DFT results

## GaAlP2 (gallium aluminum phosphide) [P-4m2], N in an interstitial position (N_i)
the study of a defect in DD-RSH-CAM (on r²SCAN's structures) results
DD-RSH-CAM donor ionization energy: 2.08 eV
DD-RSH-CAM acceptor transition level of the defect relative to the valence band maximum: 1.51 eV
depth of the deepest CTL from the closest band edge (DD-RSH-CAM functional): 0.89 eV

## cubic AsGa, Ca in an interstitial position (Ca_i)
the study of a defect in DD-RSH-CAM (with r²SCAN's lattice and size correction) results
DD-RSH-CAM donor ionization energy: 0.12 eV
depth of the deepest CTL from the closest band edge (DD-RSH-CAM functional): 0.12 eV

## Ag2CdS3SeSn [Cm], Ag self-interstitial (Ag_i)
a hydrogen-like model (on r²SCAN+rVV10's band mass) results
remark: a hydrogen-like estimate
DD-RSH-CAM donor ionization energy: 0.02 eV
depth of the deepest CTL from the closest band edge (DD-RSH-CAM functional): 0.02 eV

## Ge2I6Pb [R-3m], Si in an interstitial position (Si_i)
the study of a defect in DD-RSH-CAM (with r²SCAN+rVV10's lattice and size correction) results
DD-RSH-CAM donor ionization energy: 1.16 eV
depth of the deepest CTL from the closest band edge (DD-RSH-CAM functional): 1.16 eV

## CdZn3Te4 (cadmium zinc telluride) [P-43m], P in an interstitial position (P_i)
the study of a defect in DD-RSH-CAM (with r²SCAN+rVV10's lattice and size correction) results
DD-RSH-CAM donor ionization energy: 1.18 eV
DD-RSH-CAM acceptor transition level of the defect relative to the valence band maximum: 1.32 eV
depth of the deepest CTL from the closest band edge (DD-RSH-CAM functional): 1.18 eV

## HgCd4S5 (mercury cadmium sulfide) [R3m], Cl in an interstitial position (Cl_i)
the study of a defect in DD-RSH-CAM (with r²SCAN+rVV10's lattice and size correction) results
DD-RSH-CAM donor ionization energy: 0.43 eV
DD-RSH-CAM acceptor transition level of the defect relative to the valence band maximum: 1.58 eV
depth of the deepest CTL from the closest band edge (DD-RSH-CAM functional): 0.43 eV

## As4Ga4HgS [R3m], Ga self-interstitial (Ga_i)
a hydrogen-like model (on r²SCAN's band mass) results
remark: a hydrogen-like estimate
DD-RSH-CAM donor ionization energy: 0.00 eV

## Mg2CdSeS2 [Cmc21], Li on Cd's site
the study of a defect in DD-RSH-CAM (with r²SCAN+rVV10's lattice and size correction) results
DD-RSH-CAM donor ionization energy: 2.94 eV
DD-RSH-CAM acceptor transition level of the defect relative to the valence band maximum: 1.34 eV
depth of the deepest CTL from the closest band edge (DD-RSH-CAM functional): 1.34 eV

## Pb2Ti3O8 (lead titanium oxide) [C2/m], Cl in an interstitial position (Cl_i)
the study of a defect in DD-RSH-CAM (in r²SCAN+rVV10's lattice) results
DD-RSH-CAM donor ionization energy: 2.37 eV
DD-RSH-CAM acceptor transition level of the defect relative to the valence band maximum: 1.48 eV
depth of the deepest CTL from the closest band edge (DD-RSH-CAM functional): 1.48 eV

## B-type Dy2O3, F in an interstitial position (F_i)
the study of a defect in DD-RSH-CAM (with r²SCAN's lattice and size correction) results
remark: 4f levels left out
DD-RSH-CAM donor ionization energy: 4.63 eV
DD-RSH-CAM acceptor transition level of the defect relative to the valence band maximum: 2.23 eV
depth of the deepest CTL from the closest band edge (DD-RSH-CAM functional): 2.23 eV

## S3SeZn4 [R3m], F in an interstitial position (F_i)
the study of a defect in DD-RSH-CAM (with r²SCAN's lattice and size correction) results
DD-RSH-CAM donor ionization energy: 2.70 eV
DD-RSH-CAM acceptor transition level of the defect relative to the valence band maximum: 0.66 eV
depth of the deepest CTL from the closest band edge (DD-RSH-CAM functional): 0.66 eV

## As2SeTe2 [R-3m], H in an interstitial position (H_i)
the study of a defect in DD-RSH-CAM (with r²SCAN+rVV10's lattice and size correction) results
DD-RSH-CAM donor ionization energy: 0.24 eV
DD-RSH-CAM acceptor transition level of the defect relative to the valence band maximum: 0.36 eV
depth of the deepest CTL from the closest band edge (DD-RSH-CAM functional): 0.24 eV
formation energy of interstitial H⁺ with the Fermi level at the valence band maximum (DD-RSH-CAM, H2 gas reference): 1.15 eV

## S3Sb16Se21 [P-1], Na in an interstitial position (Na_i)
a hydrogen-like model (on r²SCAN+rVV10's band mass) results
remark: a hydrogen-like estimate
DD-RSH-CAM donor ionization energy: 0.00 eV
depth of the deepest CTL from the closest band edge (DD-RSH-CAM functional): 0.00 eV

## MgTe [F-43m], interstitial Cu
the study of a defect in DD-RSH-CAM (with r²SCAN+rVV10's lattice and size correction) results
DD-RSH-CAM donor ionization energy: 0.61 eV
DD-RSH-CAM acceptor transition level of the defect relative to the valence band maximum: 3.43 eV
depth of the deepest CTL from the closest band edge (DD-RSH-CAM functional): 0.61 eV

## Te6O11Cl2 [Cmcm], interstitial Cl
the study of a defect in DD-RSH-CAM (with r²SCAN+rVV10's lattice and size correction) results
DD-RSH-CAM donor ionization energy: 3.30 eV
DD-RSH-CAM acceptor transition level of the defect relative to the valence band maximum: 1.67 eV

## Al2MgS2Se2 [R-3m], Na on the Mg site (Na_Mg)
the study of a defect in DD-RSH-CAM (with r²SCAN+rVV10's lattice and size correction) results
DD-RSH-CAM donor ionization energy: 2.86 eV
DD-RSH-CAM acceptor transition level of the defect relative to the valence band maximum: 1.14 eV
depth of the deepest CTL from the closest band edge (DD-RSH-CAM functional): 1.14 eV

## Mg3ZnO4 (magnesium zinc oxide) [Cm], C in an interstitial position (C_i)
the study of a defect in DD-RSH-CAM (with r²SCAN's lattice and size correction) results
DD-RSH-CAM donor ionization energy: 2.05 eV
DD-RSH-CAM acceptor transition level of the defect relative to the valence band maximum: 6.03 eV
depth of the deepest CTL from the closest band edge (DD-RSH-CAM functional): 2.95 eV

## AsGeSe [Pnna], Fe in an interstitial position (Fe_i)
the study of a defect in DD-RSH-CAM (with r²SCAN+rVV10's lattice and size correction) results
DD-RSH-CAM donor ionization energy: 0.11 eV
depth of the deepest CTL from the closest band edge (DD-RSH-CAM functional): 0.73 eV

## AgZnGaTe3 (silver zinc gallium telluride) [Cm], In on the Ag site (In_Ag)
the study of a defect in DD-RSH-CAM (in r²SCAN+rVV10's lattice) results
DD-RSH-CAM donor ionization energy: 0.36 eV
depth of the deepest CTL from the closest band edge (DD-RSH-CAM functional): 0.36 eV

## S8O [Pca21], interstitial Na
the study of a defect in DD-RSH-CAM (with r²SCAN+rVV10's lattice and size correction) results
DD-RSH-CAM donor ionization energy: 1.31 eV
DD-RSH-CAM acceptor transition level of the defect relative to the valence band maximum: 3.32 eV
depth of the deepest CTL from the closest band edge (DD-RSH-CAM functional): 1.31 eV

## YF3 [P-3c1], Ca on Y's site
the study of a defect in DD-RSH-CAM (with r²SCAN's lattice and size correction) results
DD-RSH-CAM donor ionization energy: 10.86 eV
DD-RSH-CAM acceptor transition level of the defect relative to the valence band maximum: 3.29 eV
depth of the deepest CTL from the closest band edge (DD-RSH-CAM functional): 3.29 eV

## As4CdGa4Se [R3m], antisite Cd on the Ga sublattice (Cd_Ga)
the study of a defect in DD-RSH-CAM (in r²SCAN's lattice) results
DD-RSH-CAM donor ionization energy: 1.27 eV
DD-RSH-CAM acceptor transition level of the defect relative to the valence band maximum: 0.44 eV
depth of the deepest CTL from the closest band edge (DD-RSH-CAM functional): 0.44 eV

## M'-type O4TaY, Ti on the Ta site (Ti_Ta)
the study of a defect in DD-RSH-CAM (with r²SCAN's lattice and size correction) results
DD-RSH-CAM donor ionization energy: 4.99 eV
DD-RSH-CAM acceptor transition level of the defect relative to the valence band maximum: 2.22 eV
depth of the deepest CTL from the closest band edge (DD-RSH-CAM functional): 2.22 eV

## Sn3F8 (tin fluoride) [P2_1/c], Se in an interstitial position (Se_i)
the study of a defect in DD-RSH-CAM (with r²SCAN+rVV10's lattice and size correction) results
DD-RSH-CAM donor ionization energy: 4.09 eV
DD-RSH-CAM acceptor transition level of the defect relative to the valence band maximum: 3.25 eV
depth of the deepest CTL from the closest band edge (DD-RSH-CAM functional): 3.18 eV

## hexagonal GaS, Ni in an interstitial position (Ni_i)
the study of a defect in DD-RSH-CAM (with r²SCAN+rVV10's lattice and size correction) results
DD-RSH-CAM donor ionization energy: 0.55 eV
depth of the deepest CTL from the closest band edge (DD-RSH-CAM functional): 0.87 eV

## B4C [Cm], interstitial H
the study of a defect in DD-RSH-CAM (with r²SCAN's lattice and size correction) results
DD-RSH-CAM donor ionization energy: 1.61 eV

## ZnIn2SnAs4 (zinc indium tin arsenide) [I-42m], antisite As on the In sublattice (As_In)
the study of a defect in DD-RSH-CAM (with r²SCAN+rVV10's lattice and size correction) results
DD-RSH-CAM donor ionization energy: 0.03 eV
depth of the deepest CTL from the closest band edge (DD-RSH-CAM functional): 0.35 eV

## Li2TaNbO6 (lithium tantalum niobium oxide) [R3], Mo on the Ta site (Mo_Ta)
the study of a defect in DD-RSH-CAM (with r²SCAN's lattice and size correction) results
DD-RSH-CAM donor ionization energy: 2.33 eV
DD-RSH-CAM acceptor transition level of the defect relative to the valence band maximum: 4.19 eV
depth of the deepest CTL from the closest band edge (DD-RSH-CAM functional): 2.33 eV

## Ba2CdAs2 (barium cadmium arsenide) [Cmc2_1], Se on the As site (Se_As)
a hydrogen-like model (on r²SCAN's band mass) results
remark: a hydrogen-like estimate
DD-RSH-CAM donor ionization energy: 0.01 eV
depth of the deepest CTL from the closest band edge (DD-RSH-CAM functional): 0.01 eV

## Ag2GeHgS3Te [Cm], antisite Ge on the Hg sublattice (Ge_Hg)
the study of a defect in DD-RSH-CAM (with r²SCAN+rVV10's lattice and size correction) results
DD-RSH-CAM donor ionization energy: 0.64 eV
depth of the deepest CTL from the closest band edge (DD-RSH-CAM functional): 0.44 eV

## Al4SnO7 (aluminum tin oxide) [Pmn2_1], Co in an interstitial position (Co_i)
the study of a defect in DD-RSH-CAM (with r²SCAN's lattice and size correction) results
DD-RSH-CAM donor ionization energy: 0.74 eV
depth of the deepest CTL from the closest band edge (DD-RSH-CAM functional): 3.02 eV